DFT results

Q: What does r2SCAN give for CrHfMn2O6 in Pmm2?
A: The largest spin moment on one atom is 4.530 μB.

Q: What does r2SCAN give for V2CoO3F6 in C2?
A: The largest spin moment on one atom is 2.980 μB.

Task: estimate the PBE+U result for NiLaSrO4 in Cmcm.
Answer: largest spin moment on one atom 1.410 μB

Task: estimate the PBE+U result for LiBaFeF6 in P-31c.
Answer: largest spin moment on one atom 4.420 μB

Task: estimate the PBE result for RhFeSc2La2 in Pnma.
Answer: largest spin moment on one atom 1.210 μB

Task: estimate the PBE result for Co4CuCdO8 in F-43m.
Answer: largest spin moment on one atom 0.168 μB

Task: estimate the PBE+U result for Mn3ZnMgO8 in P63mc.
Answer: largest spin moment on one atom 3.140 μB

Task: estimate the r2SCAN result for Co2SbVO6 in Cmcm.
Answer: largest spin moment on one atom 2.660 μB

Q: What does PBE give for Ir20Cr3C6 in Fm-3m?
A: The largest spin moment on one atom is 2.550 μB.

Q: What does r2SCAN give for VNa2Cs2O4 in C2/m?
A: The largest spin moment on one atom is 0.900 μB.

Task: estimate the r2SCAN result for Mn2Sb2Sn4O13 in Imm2.
Answer: largest spin moment on one atom 2.920 μB

Task: estimate the r2SCAN result for Li2Ni2F7 in Ima2.
Answer: largest spin moment on one atom 2.140 μB

Q: What does LDA give for CuSiN2 in I-42d (pressure: 2.5 GPa)?
A: The largest spin moment on one atom is 0.173 μB.

Task: estimate the r2SCAN result for La3Co5ZrO14 in P1.
Answer: largest spin moment on one atom 2.940 μB

Q: What does r2SCAN give for GaCr3Na2O8 in C2/c?
A: The largest spin moment on one atom is 2.850 μB.

Q: What does PBE+U give for Na3CdNi2F9 in P4/mmm?
A: The largest spin moment on one atom is 1.850 μB.